First-principles data

4H-carborundum (space group #186), complex formed by a germanium-on-silicon substitution and a sulfur-on-carbon substitution / HSE06 / binding energy (positive if they attract) (Fermi level at the valence band's top) -0.07 eV / binding energy (positive if they attract) (Fermi level at mid-gap) -0.07 eV / binding energy (positive if they attract) (Fermi level at the conduction band's bottom) -0.07 eV / binding energy (positive if they attract) (between neutral defects) -0.07 eV
m-hafnium dioxide, complex formed by an aluminum-on-hafnium substitution and hydrogen at an interstitial site / PBE0 / binding energy (positive if they attract) (Al_Hf(0) + H_i(+1) → Al_Hf–H_i(+1)) 0.41 eV / binding energy (positive if they attract) (Al_Hf(-1) + H_i(+1) → Al_Hf–H_i(0)) 0.79 eV / binding energy (positive if they attract) (Al_Hf(-1) + H_i(-1) → Al_Hf–H_i(-2)) 0.03 eV
quartz (silicon dioxide) (space group #154), complex formed by a carbon-on-oxygen substitution and fluorine at an interstitial site / HSE06 (remark: C_O–F_i can rearrange into a lower defect; F_i can rearrange into a lower defect) / binding energy (positive if they attract) (Fermi level at mid-gap) 2.62 eV / binding energy (positive if they attract) (between neutral defects) 4.46 eV
ordered Hf0.5Zr0.5O2 (space group #7), complex formed by the hafnium vacancy and the oxygen vacancy, alloy in an ordered configuration / HSE06 (remark: v_Hf–v_O(-6) may not be converged; v_Hf can rearrange into a lower defect) / binding energy (positive if they attract) (v_Hf(-4) + v_O(-2) → v_Hf–v_O(-6)) -0.42 eV
α-Al2O3 (space group R-3c), Ge on Al's site next to N on O's site / PBE0 (remark: Ge_Al–N_O(+4) may not be converged) / binding energy (positive if they attract) (Ge_Al(+1) + N_O(+3) → Ge_Al–N_O(+4)) -1.11 eV
monoclinic zirconium oxide, complex formed by a strontium-on-zirconium substitution and an yttrium-on-zirconium substitution / HSE06 (remark: the host may rearrange around Sr_Zr–Y_Zr(0); the host may rearrange around Sr_Zr(0)) / binding energy (positive if they attract) (between neutral defects) 0.85 eV
beta-Ga2O3 (space group C2/m), Si on Ga's site next to a vacancy of O / r2SCAN / binding energy (positive if they attract) (Si_Ga(+1) + v_O(0) → Si_Ga–v_O(+1)) -1.08 eV
disilicon dinitride oxide (space group #36), complex formed by a carbon-on-nitrogen substitution and a phosphorus-on-silicon substitution / HSE06 / binding energy (positive if they attract) (C_N(0) + P_Si(+1) → C_N–P_Si(+1)) 0.45 eV / binding energy (positive if they attract) (C_N(-1) + P_Si(+1) → C_N–P_Si(0)) 1.72 eV / binding energy (positive if they attract) (C_N(-1) + P_Si(-1) → C_N–P_Si(-2)) -0.26 eV
hafnon (hafnium orthosilicate), complex formed by an aluminum-on-silicon substitution and a fluorine-on-oxygen substitution / PBE0 (remark: Al_Si–F_O(-2) has rearranged away from the named sites; the host may rearrange around Al_Si–F_O(-2); the host may rearrange around F_O(-1)) / binding energy (positive if they attract) (Al_Si(-1) + F_O(-1) → Al_Si–F_O(-2)) -0.73 eV